Computed values

Within PBEsol on r2SCAN geometries, one impact of a neutral 25 eV Xe atom on bare m-HfO2(-111) surface (along the surface normal, aiming point 0.1 Å from the uppermost Hf atom, trajectory missing O at the top by 1.69 Å and Hf 0.9 Å below the top by 0.10 Å, 0 K slab, at the instant of maximum force on the projectile) (remark: not checked against measurements; one trajectory, not a mean) is found to have a potential energy change ΔE_pot from the resting slab and far-off projectile of 15.35 eV.

Within r2SCAN meta-GGA, one impact of a neutral 15 eV Ar atom on clean Cu(111) dosed with 9.1 Cl atoms per nm² (along the normal, straight-in line passing 0.84 Å from Cl (z = +1.6 Å) and 0.17 Å from Cu (z = −0.4 Å), z from the top, slab at 0 K, when the projectile feels its largest force) (remark: not checked against measurements; one trajectory, not a mean) is found to have a potential energy change ΔE_pot from the resting slab and far-off projectile of 6.40 eV.